pristine Pt(111), reaction C6H17N2Si* + H2O → SiMe2(NMe2)2 + OH* at a full inhibitor layer of bis(dimethylamino)dimethylsilane (bound by SiMe2(NMe2)2 → SiC6H17N2* + ½ H2; 1.2 per nm²), supercell area of 1.67 nm² by r2SCAN+rVV10 → zero-point correction to the activation energy measured from the separated reactants -0.08 eV
2×1 reconstruction of the Si0.5Ge0.5 (100) surface terminated with one hydrogen per dimerized atom, reaction Ge-H* + Ru(tmm)(CO)3 → Ge-Ru(CO)3(tmm·H)* (Ru(tmm)(CO)3 = tricarbonyl(trimethylenemethane)ruthenium), supercell area of 1.22 nm² by r2SCAN+rVV10 (remark: this method missed its lab check on barriers; a higher saddle may lie on the way; an unconfirmed saddle; one random arrangement of the alloy) → transition-state energy relative to the adsorbed state 1.54 eV, ΔETS (vs. separated reactants) 1.12 eV
amorphous SiO2 with 4.1 OH/nm², reaction O-[C3H9Si]* + TiI4 → O-TiI3* + [C3H9Si]I at a full inhibitor layer of (dimethylamino)trimethylsilane (bound by SiMe3(NMe2) + H* → SiC3H9* + C2H7N; 2.8 per nm²), in-plane cell area 1.45 nm², pressure of the gas 10 Pa by transition-state theory on HSE06-D3(BJ)//r2SCAN+rVV10 (remark: not checked against measurements; one patch of a glass that a learned potential made; the slab has a lower form; with estimated vibrations) → base-10 logarithm of the per-site net rate in s⁻¹ at 250 °C, assuming no competing reactions -18.0, base-10 logarithm of the per-site net rate in s⁻¹ at 400 °C, assuming no competing reactions -14.5, base-10 logarithm of the per-site net rate in s⁻¹ at 550 °C, assuming no competing reactions -12.2
bare Cu(111), reaction Al(iBu)3 → Al(iBu)2* + iBu* (Al(iBu)3 = triisobutylaluminium) at a full inhibitor layer of aniline (bound by aniline → C6H6N* + ½ H2; 5.4 per nm²), less one molecule per cell,, 1.48 nm² cell, gas at 10 Pa by transition-state theory on rev-vdW-DF2//r2SCAN+rVV10 (remark: not checked against measurements; a surface atom is drawn up, over an unknown barrier; from a constrained structure, not a true saddle; with estimated vibrations) → log10 of the rate constant from the adsorbed state in s⁻¹ at 250 °C -8.2
Co native oxide surface model: wurtzite CoO(0001), 5.7 OH/nm², all bridging, reaction C3H9Si* + H2 → C3H10Si + H* at a full inhibitor layer of (dimethylamino)trimethylsilane (bound by SiMe3(NMe2) + H* → SiC3H9* + C2H7N; 2.8 per nm²), supercell area of 1.40 nm² by HSE06-D3(BJ)//r2SCAN+rVV10 (remark: r2SCAN+rVV10 missed its lab check on layers' densities and losses) → ΔETS (vs. separated reactants) 1.40 eV, largest barrier from any local minimum along the path 1.36 eV, ΔE_rxn (separated reactants → adsorbed products) 0.94 eV, overall reaction energy, separated reactants to separated products 1.77 eV, desorption energy of the gaseous by-product 0.83 eV
amorphous WO3 with 4.1 OH per nm² (a model of tungsten's native oxide), carrying the product of O-H* + Mo(cht)(CO)3 → O-Mo(CO)3(cht·H)*, reaction Mo(CO)3(cht·H)* + H2 → Mo(CO)2(cht·H)(H2)* + CO, 1.46 nm² cell by optB88-vdW//r2SCAN+rVV10 (remark: not checked against measurements; one patch of a glass that a learned potential made; the precursor's own reaction is doubtful) → transition-state energy relative to the adsorbed state 1.44 eV, ΔETS (vs. separated reactants) 1.30 eV, overall reaction energy, separated reactants to separated products 0.94 eV
a-MoO3 with 4.1 OH/nm² (Mo native oxide model), reaction O-H* + HfCl4 → O-HfCl3* + HCl at a full inhibitor layer of ethanol (bound by EtOH + OH* → C2H5O* + H2O; 3.4 per nm²), less one molecule per cell,, in-plane cell area 1.46 nm², pressure of the gas 10 Pa by transition-state theory on optB88-vdW//r2SCAN+rVV10 (remark: not checked against measurements; from a constrained structure, not a true saddle; one patch of a glass that a learned potential made; the products lie above the transition state; with estimated vibrations) → base-10 logarithm of the per-site net rate in s⁻¹ at 150 °C, assuming no competing reactions 0.1, base-10 logarithm of the per-site net rate in s⁻¹ at 250 °C, assuming no competing reactions 3.1, base-10 logarithm of the per-site net rate in s⁻¹ at 350 °C, assuming no competing reactions 3.9
pristine Mo(110), MoO2Cl2 adsorbed on a full inhibitor layer of hexanethiol (bound by HexSH → C6H13S* + ½ H2; 5.9 per nm²), less one molecule per cell,, supercell area of 1.54 nm² by r2SCAN+rVV10 (remark: it binds more strongly between the inhibitors; the adsorbed precursor is ionized, so this holds only at about one per cell; the reference layer relaxed to a lower form) → shortest distance from the molecule's O to an inhibitor's H 2.39 Å, h(Mo) of the precursor above the uppermost heavy atom of the unperturbed layer 1.3 Å, Bader charge of the adsorbate -0.46 e
bare TiN(100), reaction Ru(chd)(CO)3 → Ru(chd)(CO)2* + CO* (Ru(chd)(CO)3 = tricarbonyl(1,3-cyclohexadiene)ruthenium) at a full inhibitor layer of ethanol (bound by EtOH → C2H5O* + ½ H2; 6.7 per nm²), less one molecule per cell,, 1.78 nm² cell by r2SCAN+rVV10 (remark: not checked against measurements; an unconfirmed saddle) → ΔETS (vs. separated reactants) 0.88 eV, transition-state energy relative to the adsorbed state 1.60 eV, change in transition-state energy due to the inhibitor (inhibited − uninhibited, most favorable site on each) 1.81 eV
amorphous HfO2 with 6.7 OH/nm², reaction O-H* + InCp → O-In* + CpH (InCp = (cyclopentadienyl)indium), in-plane cell area 1.19 nm², pressure of the gas 10 Pa by transition-state theory on HSE06-D3(BJ)//r2SCAN+rVV10 (remark: r2SCAN+rVV10 missed its lab check on sticking probabilities; one patch of a glass that a learned potential made) → base-10 logarithm of the per-site net rate in s⁻¹ at 150 °C, assuming no competing reactions 1.6, base-10 logarithm of the per-site net rate in s⁻¹ at 250 °C, assuming no competing reactions 1.3, base-10 logarithm of the per-site net rate in s⁻¹ at 350 °C, assuming no competing reactions 1.1, base-10 logarithm of the per-site net rate in s⁻¹ at 450 °C, assuming no competing reactions 1.0
pristine Ru(0001), reaction CCTBA → Co2(CO)5(C6H10)* + CO* (CCTBA = dicobalt hexacarbonyl tert-butylacetylene) at a full inhibitor layer of (dimethylamino)trimethylsilane (bound by SiMe3(NMe2) → SiC5H14N* + ½ H2; 1.9 per nm²), supercell area of 1.57 nm² by r2SCAN+rVV10 (remark: not checked against measurements; the inhibitors move aside, over an unknown barrier) → ΔE_rxn (separated reactants → adsorbed products) -4.23 eV
amorphous Al2O3 with 7.2 OH/nm², reaction [C5H7O2]* + MoO2Cl2 → Cl* + [C5H7O2]MoO2Cl* at a full inhibitor layer of acetylacetone (enol) (bound by Hacac + OH* → C5H7O2* + H2O; 3.6 per nm²), less one molecule per cell,, in-plane cell area 1.11 nm², pressure of the gas 10 Pa by transition-state theory on rev-vdW-DF2//r2SCAN+rVV10 (remark: not checked against measurements; a surface atom is drawn up, over an unknown barrier; from a constrained structure, not a true saddle; one patch of a glass that a learned potential made; the product can fall back, so it assumes a further step that takes 1 s; the slab has a lower form; the top may be a constrained point on the way into the layer; with estimated vibrations) → base-10 logarithm of the per-site net rate in s⁻¹ at 550 °C, assuming no competing reactions -13.9
bare TiN(100) substrate compared with an amorphous Si3N4 substrate exposing 4.3 NH2 and 4.3 NH sites per nm², initial uptake of bis(N,N'-diisopropylacetamidinato)cobalt with no inhibitor, precursor partial pressure 10 Pa by transition-state theory on rev-vdW-DF2//r2SCAN+rVV10 (no better than guessing on published processes) (remark: this method missed its lab check on sticking probabilities; first steps on ideal surfaces, not a film's selectivity; one patch of a glass that a learned potential made; the limits are for a further step that takes 1 s or no time; the slab has a lower form; this approach missed its lab check on selectivity; uptake on Si3N4 may be too high; uptake on TiN(100) may be too high) → lower-bound estimate of the decadic logarithm of the uptake-rate ratio of TiN(100) to Si3N4 at 350 °C -6.7, log10 of the TiN(100)/Si3N4 uptake rate ratio, upper limit, at 350 °C 4.3
pristine Rh(111), reaction MoCl5 → MoCl4* + Cl* at a full inhibitor layer of aniline (bound by aniline → C6H6N* + ½ H2; 3.0 per nm²), less one molecule per cell,, supercell area of 0.99 nm² by rev-vdW-DF2//r2SCAN+rVV10 (remark: not checked against measurements; its electronic state is in doubt; other bonds change too; r2SCAN+rVV10's magnetism here may be an artefact; the inhibitors move aside, over an unknown barrier) → ΔETS (vs. separated reactants) -2.54 eV, change in transition-state energy due to the inhibitor (inhibited − uninhibited, most favorable site on each) 1.63 eV, ΔE_rxn (separated reactants → adsorbed products) -2.95 eV
pristine Co(0001), reaction [C4H9S]* + MoCl5 → Cl* + [C4H9S]MoCl4 at a full inhibitor layer of butanethiol (bound by BuSH → C4H9S* + ½ H2; 6.1 per nm²), in-plane cell area 1.47 nm², pressure of the gas 10 Pa by transition-state theory on r2SCAN+rVV10 (remark: not checked against measurements; a higher saddle may lie on the way; an inhibitor lifts off the surface, over an unknown barrier; from a constrained structure, not a true saddle; includes a rearrangement of the surface; the adsorbed precursor is ionized, so this holds only at about one per cell; the top may be a constrained point on the way into the layer; with estimated vibrations) → Arrhenius activation energy of the reaction from the adsorbed state at 400 °C 2.15 eV, base-10 logarithm of the Arrhenius A factor for reaction from the adsorbed precursor state in s⁻¹ at 400 °C 12.1, log10 of the rate constant from the adsorbed state in s⁻¹ at 400 °C -4.0
clean NiAl(110), inhibitor layer of butanethiol (bound by BuSH → C4H9S* + ½ H2), supercell area of 0.92 nm² by r2SCAN+rVV10 (remark: this method missed its lab check on layers' densities and losses) → stepwise reaction energy per added molecule for a coverage increase from 0 to 1.1 molecules/nm² -1.53 eV
amorphous Si3N4 film surface with NH2 and NH site densities of 4.3 and 4.3 nm⁻², respectively, reaction N-H* + CCTBA → N-Co2(CO)6(C6H10·H)* (with further changes of bonds; CCTBA = dicobalt hexacarbonyl tert-butylacetylene), in-plane cell area 1.16 nm², pressure of the gas 10 Pa by transition-state theory on ωB97M-V//r2SCAN+rVV10 (remark: r2SCAN+rVV10 missed its lab check on sticking probabilities; a higher saddle may lie on the way; a lower path may exist; a lower, reacted state exists; its edge-sharing tetrahedra may be unusually reactive; its electronic state is in doubt; one patch of a glass that a learned potential made; other bonds change too; the product can fall back, so it assumes a further step that takes 1 s; the slab has a lower form; with estimated vibrations) → base-10 logarithm of the per-site net rate in s⁻¹ at 150 °C, assuming no competing reactions -15.6, base-10 logarithm of the per-site net rate in s⁻¹ at 250 °C, assuming no competing reactions -12.9, base-10 logarithm of the per-site net rate in s⁻¹ at 350 °C, assuming no competing reactions -12.6, base-10 logarithm of the per-site net rate in s⁻¹ at 450 °C, assuming no competing reactions -12.7
bare W(110), reaction [C5H7O2]* + Hf(MeCp)2Me2 → Me* + [C5H7O2]Hf(MeCp)2Me* (Hf(MeCp)2Me2 = dimethylbis(methylcyclopentadienyl)hafnium) at a full inhibitor layer of acetylacetone (enol) (bound by Hacac → C5H7O2* + ½ H2; 2.7 per nm²), 1.48 nm² cell by optB88-vdW//r2SCAN+rVV10 (remark: not checked against measurements) → ΔE_rxn (separated reactants → adsorbed products) 0.21 eV
Si(110), with one H on each top Si atom, reaction Ru(tmm)(CO)3 → Ru(tmm)(CO)2* + CO (Ru(tmm)(CO)3 = tricarbonyl(trimethylenemethane)ruthenium), 1.25 nm² cell, gas at 10 Pa by transition-state theory on r2SCAN+rVV10 (remark: this method missed its lab check on sticking probabilities) → base-10 logarithm of the per-site net rate in s⁻¹ at 150 °C, assuming no competing reactions -17.6, base-10 logarithm of the per-site net rate in s⁻¹ at 250 °C, assuming no competing reactions -14.2, base-10 logarithm of the per-site net rate in s⁻¹ at 350 °C, assuming no competing reactions -11.9, base-10 logarithm of the per-site net rate in s⁻¹ at 450 °C, assuming no competing reactions -10.1
hydroxylated rutile SnO2(110) (4.7 terminal and 4.7 bridging OH per nm²), reaction O-H* + MoCl5 → O-MoCl4* + HCl at a full inhibitor layer of (dimethylamino)trimethylsilane (bound by SiMe3(NMe2) + H* → SiC3H9* + C2H7N; 2.3 per nm²), supercell area of 1.29 nm² by r2SCAN+rVV10 (remark: not checked against measurements; a higher saddle may lie on the way; from a constrained structure, not a true saddle; sensitive to the slab's thickness) → ΔETS (vs. separated reactants) 1.46 eV, transition-state energy relative to the adsorbed state 1.86 eV, change in transition-state energy due to the inhibitor (inhibited − uninhibited, most favorable site on each) 2.65 eV
hydroxylated monoclinic ZrO2(-111), with 4.5 bridging OH per nm², carrying the product of Ru(acac)2(CO)2 → Ru(acac)(CO)2* + acac*, reaction Ru(acac)(CO)2* + H2 → RuH(CO)2* + Hacac, in-plane cell area 1.33 nm², pressure of the gas 10 Pa by transition-state theory on rev-vdW-DF2//r2SCAN+rVV10 (remark: not checked against measurements; a higher saddle may lie on the way; the precursor's own reaction is doubtful) → base-10 logarithm of the per-site net rate in s⁻¹ at 150 °C, assuming no competing reactions -13.0, base-10 logarithm of the per-site net rate in s⁻¹ at 250 °C, assuming no competing reactions -10.0, base-10 logarithm of the per-site net rate in s⁻¹ at 350 °C, assuming no competing reactions -8.0, base-10 logarithm of the per-site net rate in s⁻¹ at 450 °C, assuming no competing reactions -6.5
amorphous InGaZnO4 with 6.9 OH/nm², reaction [C6H6N]* + Ru(tmm)(CO)3 → [C6H6N]Ru(tmm)(CO)2* + CO (Ru(tmm)(CO)3 = tricarbonyl(trimethylenemethane)ruthenium) at a full inhibitor layer of aniline (bound by aniline + OH* → C6H6N* + H2O; 4.3 per nm²), less one molecule per cell,, supercell area of 1.16 nm² by r2SCAN+rVV10 (remark: not checked against measurements; a spectator ligand has slipped on or left its metal; one patch of a glass that a learned potential made; the slab has a lower form) → ΔE_rxn (separated reactants → adsorbed products) 2.60 eV, overall reaction energy, separated reactants to separated products 2.77 eV
4H-SiC(0001), with one OH on each top Si atom, reaction O-H* + Hf(NEtMe)4 → O-Hf(NEtMe)3* + HNEtMe (Hf(NEtMe)4 = tetrakis(ethylmethylamido)hafnium), 1.80 nm² cell, gas at 10 Pa by transition-state theory on rev-vdW-DF2//r2SCAN+rVV10 (remark: this method missed its lab check on sticking probabilities; on the hexagonally stacked one of this polytype's two terraces) → base-10 logarithm of the per-site net rate in s⁻¹ at 150 °C, assuming no competing reactions 2.6, base-10 logarithm of the per-site net rate in s⁻¹ at 250 °C, assuming no competing reactions 1.5, base-10 logarithm of the per-site net rate in s⁻¹ at 350 °C, assuming no competing reactions 0.7, base-10 logarithm of the per-site net rate in s⁻¹ at 450 °C, assuming no competing reactions 0.2
(0001)-oriented hexagonal La2O3 with a hydroxyl-terminated surface carrying 10.0 OH sites per nm², reaction O-H* + Ru(tmm)(CO)3 → O-Ru(CO)3(tmm·H)* (Ru(tmm)(CO)3 = tricarbonyl(trimethylenemethane)ruthenium), supercell area of 1.20 nm² by rev-vdW-DF2//r2SCAN+rVV10 (remark: r2SCAN+rVV10 missed its lab check on barriers; includes a rearrangement of the surface; the saddle may be that of another motion; the slab has a lower form; the surface has many forms, and lower ones may exist) → transition-state energy relative to the adsorbed state 0.95 eV
W(110), with half a layer of O in threefold hollows (2×1) versus amorphous HfO2 with 6.7 OH per nm², initial uptake of MoO2Cl2 with no inhibitor, precursor at 10 Pa by transition-state theory on rev-vdW-DF2//r2SCAN+rVV10 (no better than guessing on published processes) (remark: this method missed its lab check on sticking probabilities; first steps on ideal surfaces, not a film's selectivity; one patch of a glass that a learned potential made; the limits are for a further step that takes 1 s or no time; this approach missed its lab check on selectivity) → lower bound on log10 of the O/W-to-HfO2 uptake rate ratio (550 °C) -3.4, upper limit of the log₁₀ uptake-rate ratio, O-covered W to HfO2, at 550 °C 0.4
clean c-TaN(100), distorted, bis(acetylacetonato)dioxomolybdenum adsorbed, in-plane cell area 1.54 nm², pressure of the gas 10 Pa by transition-state theory on rev-vdW-DF2//r2SCAN+rVV10 (remark: not checked against measurements; a structure isn't fully relaxed; crowded by its periodic images; its electronic state is in doubt; the adsorbed molecule has a nearly broken bond; the ideal slab's distortion is peculiar to this cell) → lg θeq for molecular adsorption at 250 °C, with no reactions considered 0.0
bare tetragonal W2N(001), of the β-Mo2N type, reaction MoCl5 → MoCl4* + Cl*, 1.46 nm² cell by optB88-vdW//r2SCAN+rVV10 (remark: not checked against measurements; its electronic state is in doubt; the slab has a lower form) → annealed-surface reaction energy, separated reactants to adsorbed products -6.96 eV
OH-covered Cu2O(100) (5.6 bridging OH per nm²), a model for native Cu oxide, reaction O-H* + MoO2(acac)2 → O-MoO(OH)(acac)2* (MoO2(acac)2 = bis(acetylacetonato)dioxomolybdenum), supercell area of 1.43 nm² by rev-vdW-DF2//r2SCAN+rVV10 (remark: not checked against measurements) → annealed-surface reaction energy, separated reactants to adsorbed products -1.18 eV
GaN(0001) with a mixed 3:1 OH:H2O termination, one group on every top Ga atom, reaction MoF6 → MoF5* + F*, supercell area of 1.05 nm² by ωB97M-V//r2SCAN+rVV10 (remark: not checked against measurements; other bonds change too; the polar slab has an unscreened field; the slab has a lower form) → annealed-surface reaction energy, separated reactants to adsorbed products -1.87 eV
bare Ir(111), reaction HfCp(NMe2)3 → C11H22HfN3* + H* (by C-H scission; HfCp(NMe2)3 = (cyclopentadienyl)tris(dimethylamido)hafnium), 1.02 nm² cell, gas at 10 Pa by transition-state theory on rev-vdW-DF2//r2SCAN+rVV10 (remark: this method missed its lab check on sticking probabilities; crowded by its periodic images; the adsorbed molecule has a nearly broken bond) → Arrhenius activation energy of the reaction from the adsorbed state at 250 °C 0.87 eV, log10 of the rate constant from the adsorbed state in s⁻¹ at 250 °C 5.0
AlN(0001), with NH2 on three in four of the top Al atoms and NH3 on the rest, carrying the product of Mo(C6H6)2 → Mo(C6H6)* + C6H6, reaction Mo(C6H6)* + H2 → Mo(H2)* + C6H6 (with the co-reactant's H-H bond parted), in-plane cell area 1.00 nm², pressure of the gas 10 Pa by transition-state theory on r2SCAN+rVV10 (remark: not checked against measurements; a lower path may exist; from a constrained structure, not a true saddle; its electronic state is in doubt; the polar slab has an unscreened field; the precursor's own reaction is doubtful; with estimated vibrations) → base-10 logarithm of the per-site net rate in s⁻¹ at 150 °C, assuming no competing reactions -10.5, base-10 logarithm of the per-site net rate in s⁻¹ at 250 °C, assuming no competing reactions -7.7, base-10 logarithm of the per-site net rate in s⁻¹ at 350 °C, assuming no competing reactions -5.8, base-10 logarithm of the per-site net rate in s⁻¹ at 450 °C, assuming no competing reactions -4.5